Calculated properties

Within DFT-r2SCAN, an O atom (neighbours Ga at 1.89 Å (which has 3 O), Ga at 1.90 Å (5 O), Ga at 1.93 Å (5 O); 2.57 Å from the defect) at an O vacancy with one H 2.1 Å away (charge 0; as H on metal; the missing O was bonded to 3 Ga; the metals nearest to the vacant site are Ga at 1.7 Å, Ga at 2.2 Å, Ga at 2.4 Å, Ga at 3.2 Å and Ga at 3.4 Å) in non-crystalline In-Ga oxide of metal composition In:Ga = 1:5 (remark: not checked against measurements; a learned potential made the glass; this form is never the stable one in HSE06) is found to have a ¹⁷O isotropic hfcc of -64.0 MHz, a ¹⁷O hyperfine tensor eigenvalue closest to zero of -50.4 MHz, an intermediate-magnitude principal component of the oxygen-17 hyperfine interaction of -50.9 MHz and a largest-magnitude principal value of the ¹⁷O hyperfine tensor of -90.7 MHz.
An O atom (neighbours Ga at 1.89 Å (which has 3 O), Zn at 1.99 Å (4 O), Zn at 2.03 Å (5 O), Zn at 2.22 Å (4 O); 3.15 Å from the defect) at an O vacancy (charge +1; the missing O was bonded to 2 Ga and 1 Zn; nearest metals Zn at 1.4 Å, Ga at 2.1 Å, Ga at 2.5 Å, Ga at 2.7 Å and Ga at 3.3 Å) in non-crystalline Ga-Zn oxide of metal composition Ga:Zn = 1:2 was studied in HSE06 on r2SCAN geometries (remark: not checked against measurements; a learned potential made the glass; this form is never the stable one in HSE06), where its ¹⁷O isotropic hfcc equals -52.8 MHz, its ¹⁷O hyperfine tensor eigenvalue closest to zero equals -37.6 MHz, its intermediate-magnitude principal component of the oxygen-17 hyperfine interaction equals -38.1 MHz and its largest-magnitude principal value of the ¹⁷O hyperfine tensor equals -82.8 MHz.
Within DFT-r2SCAN, an O atom (neighbours Ga at 1.92 Å (which has 3 O), Zn at 1.96 Å (4 O), In at 2.06 Å (5 O), In at 2.31 Å (5 O); 2.42 Å from the defect) at an O vacancy with one H 2.9 Å away (charge 0; as H on metal; the missing O was bonded to 2 In, 1 Ga and 1 Zn; the metals nearest to the vacant site are Ga at 1.6 Å, In at 2.2 Å, In at 2.3 Å, Zn at 2.4 Å and Ga at 3.2 Å) in In-Ga-Zn oxide (amorphous, 3:1:1 metal atomic ratio) (remark: not checked against measurements; a learned potential made the glass; the structure isn't a minimum in HSE06; it may ionize in a larger cell; this form is never the stable one in HSE06) is found to have a ¹⁷O isotropic hfcc of -63.2 MHz, a ¹⁷O hyperfine tensor eigenvalue closest to zero of -49.4 MHz, an intermediate-magnitude principal component of the oxygen-17 hyperfine interaction of -49.4 MHz and a largest-magnitude principal value of the ¹⁷O hyperfine tensor of -90.9 MHz.
An O atom (neighbours Ga at 1.83 Å (which has 3 O), Ga at 1.88 Å (4 O), Zn at 2.17 Å (4 O); 3.16 Å from the defect) at an O vacancy holding one H (charge 0; as H on metal; the missing O was bonded to 2 Ga and 2 Zn; nearest metals Ga at 1.8 Å, Ga at 2.0 Å, Zn at 2.1 Å, Zn at 2.7 Å and Zn at 2.8 Å) in non-crystalline Ga-Zn oxide of metal composition Ga:Zn = 2:1 was studied in DFT-r2SCAN (remark: not checked against measurements; a learned potential made the glass; this form is never the stable one in HSE06), where its ¹⁷O isotropic hfcc equals -54.2 MHz, its ¹⁷O hyperfine tensor eigenvalue closest to zero equals -47.2 MHz, its intermediate-magnitude principal component of the oxygen-17 hyperfine interaction equals -47.3 MHz and its largest-magnitude principal value of the ¹⁷O hyperfine tensor equals -68.1 MHz.
Within LAK on r2SCAN geometries, an O atom (neighbours Ga at 1.84 Å (which has 3 O), Zn at 1.88 Å (4 O), In at 2.04 Å (6 O); 3.01 Å from the defect) at an O vacancy holding one H (charge 0; as H on metal; the missing O was bonded to 2 Ga and 1 Zn; nearest metals Zn at 1.7 Å, Ga at 1.9 Å, Ga at 1.9 Å, Ga at 3.1 Å and Zn at 3.3 Å) in In-Ga-Zn oxide (amorphous, 1:2:1 metal atomic ratio) (remark: not checked against measurements; a learned potential made the glass; it may ionize in a larger cell; this form is never the stable one in HSE06) is found to have a ¹⁷O isotropic hfcc of -84.0 MHz, a ¹⁷O hyperfine tensor eigenvalue closest to zero of -76.0 MHz, an intermediate-magnitude principal component of the oxygen-17 hyperfine interaction of -76.0 MHz and a largest-magnitude principal value of the ¹⁷O hyperfine tensor of -101 MHz.
Within LAK on r2SCAN geometries, an O atom (neighbours Ga at 1.83 Å (which has 3 O), Ga at 1.92 Å (5 O), In at 2.17 Å (5 O); 2.92 Å from the defect) at an O vacancy holding one H (charge 0; as H on metal; the missing O was bonded to 1 Ga and 3 Zn; nearest metals Zn at 1.7 Å, Zn at 1.9 Å, Ga at 2.1 Å, Zn at 2.2 Å and In at 3.4 Å) in InGaZnO4 with an amorphous structure (remark: not checked against measurements; a learned potential made the glass; it may ionize in a larger cell; this form is never the stable one in HSE06) is found to have a ¹⁷O isotropic hfcc of -40.5 MHz, a ¹⁷O hyperfine tensor eigenvalue closest to zero of -34.4 MHz, an intermediate-magnitude principal component of the oxygen-17 hyperfine interaction of -34.5 MHz and a largest-magnitude principal value of the ¹⁷O hyperfine tensor of -52.6 MHz.
An O atom (neighbours Ga at 1.87 Å (which has 4 O), In at 2.10 Å (4 O), In at 2.25 Å (6 O); 3.1 Å from the defect) at an O vacancy with one H 3.3 Å away (charge 0; as H on metal; the missing O was bonded to 2 In, 1 Ga and 1 Zn; the metals nearest to the vacant site are In at 1.9 Å, In at 2.0 Å, In at 2.6 Å, In at 2.8 Å and Ga at 3.4 Å) in In-Ga-Zn oxide (amorphous, 2:3:1 metal atomic ratio) was studied in HSE06 on r2SCAN geometries (remark: not checked against measurements; a learned potential made the glass; this form is never the stable one in HSE06), where its ¹⁷O isotropic hfcc equals -75.0 MHz, its ¹⁷O hyperfine tensor eigenvalue closest to zero equals -58.0 MHz, its intermediate-magnitude principal component of the oxygen-17 hyperfine interaction equals -58.0 MHz and its largest-magnitude principal value of the ¹⁷O hyperfine tensor equals -107 MHz.
Within DFT-r2SCAN, an O atom (neighbours In at 2.14 Å (which has 6 O), In at 2.19 Å (6 O), In at 2.21 Å (6 O), In at 2.24 Å (4 O); 2.81 Å from the defect) at an O vacancy with one H 2.5 Å away (charge 0; as H on metal; the missing O was bonded to 3 In and 1 Zn; the metals nearest to the vacant site are In at 2.0 Å, In at 2.4 Å, In at 2.5 Å, In at 2.5 Å and Zn at 3.7 Å) in non-crystalline In-Zn oxide of metal composition In:Zn = 5:1 (remark: not checked against measurements; a learned potential made the glass; it may ionize in a larger cell; this form is never the stable one in HSE06) is found to have a ¹⁷O isotropic hfcc of -64.4 MHz, a ¹⁷O hyperfine tensor eigenvalue closest to zero of -54.1 MHz, an intermediate-magnitude principal component of the oxygen-17 hyperfine interaction of -54.4 MHz and a largest-magnitude principal value of the ¹⁷O hyperfine tensor of -84.8 MHz.
An O atom (neighbours Ga at 1.87 Å (which has 4 O), Ga at 1.88 Å (4 O), Ga at 1.89 Å (3 O); 3.6 Å from the defect) at an O vacancy holding one H (charge 0; as H on metal; the missing O was bonded to 3 Ga; nearest metals Ga at 1.9 Å, Ga at 2.1 Å, Ga at 2.3 Å, Ga at 3.1 Å and Ga at 3.1 Å) in Ga2O3 with an amorphous structure was studied in HSE06 on r2SCAN geometries (remark: not checked against measurements; a learned potential made the glass; this form is never the stable one in HSE06), where its ¹⁷O isotropic hfcc equals -103 MHz, its ¹⁷O hyperfine tensor eigenvalue closest to zero equals -93.0 MHz, its intermediate-magnitude principal component of the oxygen-17 hyperfine interaction equals -94.0 MHz and its largest-magnitude principal value of the ¹⁷O hyperfine tensor equals -121 MHz.
Within DFT-r2SCAN, an O atom (neighbours Zn at 1.92 Å (which has 4 O), Zn at 1.93 Å (4 O), Zn at 2.00 Å (4 O), Zn at 2.03 Å (3 O); 6.33 Å from the defect) at an O vacancy holding one H (charge 0; as H on metal; the missing O was bonded to 2 Ga and 1 Zn; nearest metals Ga at 1.9 Å, Ga at 2.1 Å, Zn at 2.5 Å, Zn at 2.8 Å and Zn at 2.8 Å) in amorphous Ga-Zn oxide (Ga:Zn = 1:5) (remark: not checked against measurements; a learned potential made the glass; it may ionize in a larger cell; this form is never the stable one in HSE06) is found to have a ¹⁷O isotropic hfcc of -72.8 MHz, a ¹⁷O hyperfine tensor eigenvalue closest to zero of -65.0 MHz, an intermediate-magnitude principal component of the oxygen-17 hyperfine interaction of -65.3 MHz and a largest-magnitude principal value of the ¹⁷O hyperfine tensor of -88.1 MHz.